Simulation summary

[r2SCAN meta-GGA] CaLaNi₄Pt₆ (space group P6/mmm): mass per unit volume = 13.19 g/cm3, decomposition energy (negative if stable) = 34 meV per atom, cohesive energy (E_coh) = 5.50 eV/atom, DOS at the Fermi level = 0.68 per eV per atom
[HSE06 hybrid DFT] Mn2O2(BO3) (space group Cmcm): cell volume per atom = 9.7 Å3/atom
[HSE06 hybrid DFT] trigermanium tetranitride (Ge₃N₄) (space group P4̄3m): calculated band gap = 3.16 eV
[r2SCAN meta-GGA] FeGa₄ (space group I4̄3d): B_0 = 76 GPa
[r²SCAN+rVV10] Au₂VSb (space group I4/mcm): formation energy from the elements = 0.12 eV/atom
[r2SCAN meta-GGA] Zn₃Fe₂SiS₈ (space group Aem2): mass per unit volume = 3.40 g/cm3, decomposition energy (negative if stable) = 42 meV per atom, cohesive energy (E_coh) = 3.74 eV/atom
[r2SCAN meta-GGA] KCu₂Cl₄F (space group P2₁/c): mass per unit volume = 2.83 g/cm3, decomposition energy (negative if stable) = 17 meV per atom, cohesive energy (E_coh) = 3.17 eV/atom
[r²SCAN+U] HoCdMnScO6 (space group P-1) (remark: 4f moments left out): maximum atomic magnetic moment μ_max = 2.60 Bohr magnetons, magnetic polarization J = 0.00 T, energy of the lowest non-ferromagnetic order relative to the ferromagnetic state = -4 meV per magnetic atom
[the learned potential PET-MAD, at its own relaxed structure and not DFT's] Sc2Se3 (space group C2/c): equilibrium volume predicted by a machine-learned interatomic potential = 24.15 Å3/atom, ML-potential energy of formation for structures optimised with the same potential = -1.940 eV/atom, machine-learned force field energy above the hull of competing phases at MLFF-optimised geometries = 39 meV per atom
[r²SCAN+U] CuMnO₃ (space group P1): mass per unit volume = 5.94 g/cm3, decomposition energy (negative if stable) = 82 meV per atom
[r2SCAN meta-GGA] TiTaMn₆ (space group Pmm2): decomposition energy (negative if stable) = 67 meV per atom, DOS at the Fermi level = 0.40 per eV per atom
[r²SCAN+rVV10] Mg4(BN2)(CN2)2F (space group P21/m): mass per unit volume = 2.36 g/cm3, decomposition energy (negative if stable) = 78 meV per atom, cohesive energy (E_coh) = 5.36 eV/atom
[r²SCAN+rVV10] MgW2CoP4 (space group P3m1): total magnetic moment per atom = 0.00 μB per atom
[r2SCAN meta-GGA] YAu₃O₆ (space group Pmmn): calculated minimum vertical gap between the valence and conduction bands = 1.50 eV
[r²SCAN+rVV10] PtSn3O5 (space group P-3m1): total magnetic moment per atom = 0.00 μB per atom
[r2SCAN meta-GGA] Y₃Rh₂Sb₃ (space group C2/m): formation energy from the elements = -1.15 eV/atom
[r²SCAN+rVV10] Tl₂Hg₂Cd₄Te₇ (space group Cm): formation energy from the elements = -0.37 eV/atom
[r²SCAN+rVV10] CoAu₂Mo₂Te₅ (space group P2₁/m): maximum atomic magnetic moment μ_max = 2.07 Bohr magnetons, energy of the lowest non-ferromagnetic order relative to the ferromagnetic state = -4 meV per magnetic atom
[HSE06 hybrid DFT] MgAl2SiC3 (space group Pnma): calculated band gap = 2.92 eV
[an independent-particle absorption spectrum (r²SCAN, shifted to HSE06's gap)] NbVO₅ (space group Pnma), gap: HSE06, wavelength: 589, thickness: 500: calculated absorption onset relative to the band gap = 0.40 eV, 589 nm refractive index = 2.23, birefringence at 589 nm = 0.025
[PET-MAD, harmonic, on a structure that the potential relaxed and DFT didn't] Bi₂CuAlS₅ (space group Cmc2₁): lowest zone-center optical phonon frequency (MLIP, imaginary shown as negative) = 8 1/cm, ML-potential frequency of the top Gamma-point phonon excluding the LO shift = 479 1/cm, minimum phonon frequency over cell-doubling q-points with a machine-learned interatomic potential (negative values denote imaginary frequencies) = 4 1/cm, frequency of the most unstable phonon mode with a machine-learned interatomic potential (negative, or 0 if all modes are stable) = 0 1/cm, MLIP maximum phonon frequency = 479 1/cm, average vibrational frequency calculated with a machine-learned force field = 190 1/cm
[r2SCAN meta-GGA] Tl₂MoO₆ (space group C2/c): calculated band gap = 1.22 eV
[r²SCAN+rVV10] BaZnTi2N4 (space group P4/nmm): formation energy from the elements = -1.32 eV/atom
[r²SCAN+rVV10] V₃AlBi (space group R3m): mass per unit volume = 6.98 g/cm3, decomposition energy (negative if stable) = 50 meV per atom, cohesive energy (E_coh) = 4.38 eV/atom, DOS at the Fermi level = 0.17 per eV per atom